Q: What does LAK give for Ge substituting for N (5-fold site) in CsLi2H6N3 (Cmcm) (1 in 12)?
A: The net spin magnetisation per cell is 1 μB and the maximum site-projected spin moment is 0.346 μB.

Task: estimate the r²SCAN+rVV10 result for a tungsten-for-tantalum substitution in ScGe$_2$TaO$_8$ (I$\bar{4}$) (1 in 4).
Answer: net spin magnetisation per cell 1 μB and maximum site-projected spin moment 0.590 μB

Task: estimate the LDA result for a neutral antimony-on-sulfur antisite (next to 1 H) in HSbS$_2$ (P$\bar{1}$) (32-atom cell) (remark: doubtful).
Answer: net spin magnetisation per cell 0.266 μB and maximum site-projected spin moment 0.046 μB

Q: What does PBEsol give for a platinum-for-bismuth substitution (site 2 of 2) in BiTaO$_4$ (P$\bar{1}$) (1 in 4)?
A: The net spin magnetisation per cell is 1 μB and the maximum site-projected spin moment is 0.382 μB.

Q: What does PBEsol give for Ga substituting for Zn in Mg3Cd2ZnS6 (P3m1) (1 in 4) (remark: doubtful: the moment doesn't fit the electron count, so bands are partly filled on this k-mesh)?
A: The net spin magnetisation per cell is 0.775 μB and the maximum site-projected spin moment is 0.162 μB.

Q: What does r2SCAN give for a neutral phosphorus vacancy (next to 2 Ga and 2 In) in ordered In$_{0.25}$Ga$_{0.75}$P$_{0.5}$As$_{0.5}$ (Pmm2) (32-atom cell) (remark: doubtful: two programs disagree under PBEsol)?
A: The net spin magnetisation per cell is 0.923 μB.

Q: What does r2SCAN give for a selenium-for-chlorine substitution (6-fold site) in Cs$_2$InCl$_5$ (P4/mmm) (1 in 20)?
A: The net spin magnetisation per cell is 1 μB and the maximum site-projected spin moment is 0.610 μB.

Task: estimate the PBEsol result for Te substituting for Cl (site 1 of 3) in CsAlCl4 (Pnma) (1 in 32).
Answer: net spin magnetisation per cell 1 μB and maximum site-projected spin moment 0.425 μB

Q: What does PBEsol give for a neutral Cl vacancy in LiAgCl2 (I-42d) (32-atom cell)?
A: The net spin magnetisation per cell is 1 μB and the maximum site-projected spin moment is 0.122 μB.

Task: estimate the r2SCAN result for Co substituting for Zn (site 1 of 2) in Zn3Ta2O8 (C2/c) (1 in 6).
Answer: net spin magnetisation per cell 3.001 μB and maximum site-projected spin moment 2.632 μB

Task: estimate the HISS result for a vanadium-for-niobium substitution in Na$_2$NbF$_6$ (P4$_2$/mnm) (1 in 4).
Answer: net spin magnetisation per cell 3.653 μB and maximum site-projected spin moment 1.649 μB

Task: estimate the LDA result for a neutral iron vacancy in Mg$_2$FeH$_6$ (Fm$\bar{3}$m) (36-atom cell) (remark: doubtful: the moment doesn't fit the electron count, so bands are partly filled on this k-mesh).
Answer: net spin magnetisation per cell 0.875 μB and maximum site-projected spin moment 0.058 μB

Q: What does TPSS give for a nitrogen-for-oxygen substitution (next to 1 W) in WO$_3$ (P6$_3$cm) (1 in 18)?
A: The net spin magnetisation per cell is 1 μB and the maximum site-projected spin moment is 0.505 μB.

Task: estimate the PBEsol result for a titanium-for-lithium substitution (site 2 of 2) in Föppl-structure LiO (1 in 16).
Answer: net spin magnetisation per cell 3 μB and maximum site-projected spin moment 0.363 μB

Q: What does AM05 give for a nickel-for-vanadium substitution in B-V$_2$O$_5$ (C2/c) (1 in 8)?
A: The net spin magnetisation per cell is 1 μB and the maximum site-projected spin moment is 0.798 μB.

Q: What does PBEsol give for an arsenic-for-oxygen substitution (6-fold site) in Ba$_3$SrNb$_2$O$_9$ (P$\bar{3}$m1) (1 in 18) (remark: doubtful)?
A: The net spin magnetisation per cell is 0.125 μB and the maximum site-projected spin moment is 0.054 μB.

Task: estimate the r2SCAN result for a chlorine-for-sulfur substitution (site 1 of 4) in CsCr$_5$S$_8$ (C2/m) (6.25% Cl) (remark: not the ground state).
Answer: net spin magnetisation per cell 31 μB and maximum site-projected spin moment 3.085 μB

Task: estimate the PBEsol result for a neutral Te-on-Zn antisite (next to 4 Te) in Zn2SeTe (Pmm2) (24-atom cell) (remark: doubtful).
Answer: net spin magnetisation per cell 0.200 μB and maximum site-projected spin moment 0.033 μB

Q: What does vdW-DF-C09 give for a neutral Br vacancy in Cs2ZrCl4Br2 (C2/m) (36-atom cell)?
A: The net spin magnetisation per cell is 0.999 μB and the maximum site-projected spin moment is 0.567 μB.

Task: estimate the PBEsol+SOC result for a bromine-for-selenium substitution (next to 1 Mo and 2 Re) in a sheet of TaMoReSe$_6$ (1 in 18).
Answer: net spin magnetisation per cell 0.948 μB, maximum site-projected spin moment 0.331 μB and maximum on-site orbital magnetic moment (absolute value) 0.006 μB

Task: estimate the PBEsol result for a chlorine-for-oxygen substitution (site 2 of 2) in NaFeO$_2$ (Pc) (1 in 16) (remark: doubtful).
Answer: net spin magnetisation per cell 0.081 μB and maximum site-projected spin moment 3.291 μB

Task: estimate the HLE16 result for a lutetium-for-barium substitution in BaCuP$_2$O$_7$ (P$\bar{1}$) (1 in 4).
Answer: net spin magnetisation per cell 2.992 μB and maximum site-projected spin moment 0.504 μB

Task: estimate the LDA result for a neutral La vacancy in LaNbO4 (P21) (24-atom cell).
Answer: net spin magnetisation per cell 3 μB and maximum site-projected spin moment 0.570 μB

Task: estimate the r²SCAN+D3(BJ) result for a neutral Cl vacancy in La2PbCl2 (P-3m1) (30-atom cell).
Answer: net spin magnetisation per cell 1 μB and maximum site-projected spin moment 0.064 μB

Q: What does BEEF-vdW give for a neutral tellurium-on-bismuth antisite (6-fold site) in Bi$_2$Te$_2$S (P$\bar{1}$) (30-atom cell) (remark: doubtful)?
A: The net spin magnetisation per cell is 0.311 μB and the maximum site-projected spin moment is 0.035 μB.

Q: What does LDA give for Pd substituting for Ge in Fe3Ge (Pm-3m) (1 in 8) (remark: doubtful)?
A: The net spin magnetisation per cell is 53.63 μB.

Q: What does PBEsol give for a vanadium-for-titanium substitution in tetragonal PbTiO$_3$ (P4mm) (8.33% V) (remark: doubtful: it relaxed to a cell whose proportions differ from the given one's by over 8%)?
A: The net spin magnetisation per cell is 1 μB and the maximum site-projected spin moment is 0.620 μB.

Task: estimate the PBEsol result for a chlorine-for-oxygen substitution in Sn$_2$CN$_2$O (Pccn) (1 in 8).
Answer: net spin magnetisation per cell 1 μB and maximum site-projected spin moment 0.067 μB

Q: What does r²SCAN+rVV10 give for a lanthanum-for-barium substitution in BaSc$_2$ZrO$_6$ (Pmn2$_1$) (1 in 4)?
A: The net spin magnetisation per cell is 1 μB and the maximum site-projected spin moment is 0.079 μB.

Task: estimate the r2SCAN result for Sn substituting for P (next to 4 Al) in In2Al5P3As4 (R3m) (1 in 9).
Answer: net spin magnetisation per cell 1 μB and maximum site-projected spin moment 0.163 μB

Task: estimate the r2SCAN result for a copper-for-silicon substitution in Mg$_2$SiO$_4$ (Cmc2$_1$) (1 in 6).
Answer: net spin magnetisation per cell 1 μB and maximum site-projected spin moment 0.511 μB

Q: What does r2SCAN give for As substituting for S in Ba3Cr2S6 (R-3c) (1 in 24) (remark: not the ground state)?
A: The net spin magnetisation per cell is 23 μB and the maximum site-projected spin moment is 2.998 μB.